DFT results

1. Ce(NH3)3Cl3 (P-1): hybrid DFT (HSE06) calculated band gap 4.8 eV
2. Ag3ZnGa2 (Pmmn, orthorhombic): DFT (r2SCAN) permittivity at 633 nm (ε1) -27, permittivity at 633 nm (ε2) 24